First-principles data

1. bare AlN(10-10), C atom (bonded to 3 H and C; one of 2 alike) of intact adsorbed acetylacetone (enol), coverage 1.08 per nm²: HSE06 ΔSCF on r2SCAN+rVV10 geometries (remark: not checked against measurements; at best metastable, as a reacted form is lower) C 1s BE shift relative to the free Hacac molecule (C bonded to 3 H and C), 2-atom average -1.00 eV
2. CH2C(CH)NCCHN adsorbed on Co/Si-terminated CoSi2(110): RPBE//rev-vdW-DF2 (remark: the same calculation in rev-vdW-DF2 missed its lab check) ΔE$_{form}$ with CH$_4$, NH$_3$ and H$_2$ gases as the energy reference 8.83 eV
3. polar orthorhombic (Pca21) Hf0.5Zr0.5O2 with Sc on 9.38% of the cation sites and P on 9.38% of the cation sites, stress-free, one quasi-random Hf13Zr13Sc3P3O64 cell: r2SCAN+rVV10 average Bader charge per Sc atom 2.13 e, average Bader charge per Hf atom 2.72 e, average Bader charge per Zr atom 2.69 e, average Bader charge per P atom 3.81 e, average Bader charge per O atom -1.38 e
4. adsorbed Na monomer on TiN(111) precovered with one monolayer of O in the positions of the next N atoms: r2SCAN+rVV10 (remark: this method missed its lab check on metal adatoms; an idealized termination) adsorption energy referenced to the isolated gas-phase atom (negative if bound) -2.993 eV